Computed values

| crystal | system | functional | remark | distance between the magnesium solute and its closest rhodium neighbor [Å] | distance between the magnesium solute and its closest carbon neighbor [Å] | Mg solute charge from Bader analysis [e] | site volume of the Mg solute from Voronoi tessellation [Å^3] |
|---|---|---|---|---|---|---|---|
| Mg at the coincidence interface of Rh(111) with two sheets of graphene | most stable site, one solute atom per 0.81 nm², matched at 13:16 surface cells, rotated by 13.9°, graphene strained by -1.6% and -1.6% | r2SCAN+rVV10 | an idealized interface, with no sites tried inside the graphene | 2.73 | 3.14 | 1.58 | 17.3 |